DFT results

When the reaction SiH3Cl* → SiH3* + Cl* on Si-terminated MnP-type RhSi(011) (axes b < a < c) is calculated with rev-vdW-DF2 (remark: the saddle is mainly another motion than the bond's breaking), the d(Si–Cl) at the transition state for the bond being cleaved is 2.14 Å, the ν‡ (magnitude of the imaginary frequency, fixed slab) is 19 cm-1, the net charge on the adsorbate at the saddle point (Bader partitioning) is -0.01 e and the zero-point energy correction to the forward activation energy is -0.01 eV. We ran r2SCAN+rVV10 on Ta(NMe2)5 adsorbed on α-cristobalite SiO2(101) with 4.9 single silanols per nm² (intact molecule, surface coverage 0.61 nm^-2) (remark: at best metastable, as a reacted form is lower in r2SCAN+rVV10) and found that its net Bader charge of the adsorbate is 0.08 e and its ΔE_vac on adsorption is -0.38 eV.